{"formula": "Pt3Cu2Al10", "sg": "C2/m", "case": "neutral Cu vacancy, 45-atom cell, from the pure elements", "xc": "PET-OMAD-S (machine-learned potential)", "formation energy [eV]": 1.5}
{"formula": "Al2GaIn3P6", "sg": "Cm", "case": "neutral phosphorus monovacancy (VP) (site 6 of 6), 36-atom cell, from the pure elements", "xc": "LDA", "remark": "doubtful: it includes the strain energy of another functional's geometry", "formation energy [eV]": 3.0}
{"formula": "Cr3GaHfSe8", "sg": "R3m", "case": "neutral chromium monovacancy (VCr), 26-atom cell, from the pure elements", "xc": "r2SCAN", "formation energy [eV]": 4.1}
{"formula": "Hf2Se10Sn2Zr", "sg": "P-1", "case": "neutral zirconium-on-hafnium antisite defect (ZrHf), 30-atom cell, from the pure elements", "xc": "r²SCAN+D3(BJ)", "remark": "doubtful: it includes the strain energy of another functional's geometry", "formation energy [eV]": -0.1}
{"formula": "Mg4Ta3TiN8", "sg": "R-3m", "case": "neutral Ti-on-Mg antisite (site 1 of 2), 32-atom cell, from the pure elements", "xc": "PET-MAD-S 1.6 (machine-learned potential)", "formation energy [eV]": -0.9}
{"formula": "Al2GaY8", "sg": "P-1", "case": "neutral yttrium monovacancy (VY) (next to 3 Al, 1 Ga and 7 Y), 33-atom cell, from the pure elements", "xc": "r2SCAN", "formation energy [eV]": 1.3}
{"formula": "GeMg2O8Si2", "sg": "C2/m", "case": "neutral magnesium monovacancy (VMg), 26-atom cell, from the pure elements", "xc": "PET-OMat-S+D3(BJ) (machine-learned potential)", "formation energy [eV]": 8.8}
{"formula": "ordered GaTe0.25Se0.25S0.5", "case": "neutral sulfur-on-selenium antisite defect (SSe) in a sheet, 32-atom cell, from the pure elements", "xc": "r2SCAN", "remark": "doubtful: it includes the strain energy of another functional's geometry", "formation energy [eV]": -0.1}